- alpha-cristobalite SiO₂ (101) surface carrying 4.9 × 10¹⁴ single silanols/cm², band of the bend of OH bonded to La and Si (mixed with the bend of OH bonded to Si; Si-O stretch of OH bonded to Si; one mode per cell) at the reacting site before the step La-O-H* + HfCl4 → La-O-HfCl3* + HCl (earlier: LaCp3 binds at O-H and loses Cp as CpH, then H2O replaces the grafted group's Cp with OH, releasing CpH (twice)), 1.6 nm² supercell: GGA-PBEsol (remark: such values missed their lab check in r2SCAN+rVV10; other bonds also changed, which the equation doesn't show) ω_harm 930 1/cm